Within G0W0@ωB97X-D3(BJ)//ωB97X-D3(BJ), gaseous AlCl2(NSi2H6) (name: dichloro(disilylamido)aluminium) (remark: not checked against measurements) is found to have a binding energy of occupied level 8 counted down from the HOMO, degenerate levels counted once of 13.8 eV, a binding energy of occupied level 9 counted down from the HOMO, degenerate levels counted once of 14.1 eV, a binding energy of occupied level 10 counted down from the HOMO, degenerate levels counted once of 14.3 eV, a binding energy of occupied level 11 counted down from the HOMO, degenerate levels counted once of 15.6 eV, a binding energy of occupied level 12 counted down from the HOMO, degenerate levels counted once of 17.8 eV and a binding energy of occupied level 13 counted down from the HOMO, degenerate levels counted once of 18.6 eV.

Within G0W0@ωB97X-D3(BJ)//ωB97X-D3(BJ), gaseous In(allyl)3 (name: tris(allyl)indium) (remark: not checked against measurements) is found to have a binding energy of occupied level 8 counted down from the HOMO, degenerate levels counted once of 15.7 eV, a binding energy of occupied level 9 counted down from the HOMO, degenerate levels counted once of 18.2 eV, a binding energy of occupied level 10 counted down from the HOMO, degenerate levels counted once of 21.3 eV, a binding energy of occupied level 11 counted down from the HOMO, degenerate levels counted once of 23.7 eV, a binding energy of occupied level 12 counted down from the HOMO, degenerate levels counted once of 23.8 eV and a binding energy of occupied level 13 counted down from the HOMO, degenerate levels counted once of 24.7 eV.